Simulation summary

formula & space group & case & theory & result & experiment \\
\hline
tetragonal spinel trimanganese tetroxide & - & - & PBEsol & cell parameter a 5.662 Å; c-axis lattice parameter 9.392 Å & a = 5.75, c = 9.42 Å (tetragonal) \\
Li$_{4}$Mg$_{8}$GaAg$_{3}$ & Pm$\bar{3}$m, #221 & - & PET-MAD-S 1.6 (machine-learned potential) & polycrystalline shear wave velocity 2.986 km/s; Debye characteristic temperature from elastic data 375.1 K & - \\
(10$\bar{1}$1)-oriented LaAu$_{2}$ surface & P6/mmm, #191 & thickness t = 10.8 Å & r2SCAN & WF 3.22 eV & - \\
Ga5P2As3 & R3m & (11-20) surface, 7.9 Å film & PBEsol+D3 & electron affinity χ 3.99 eV & - \\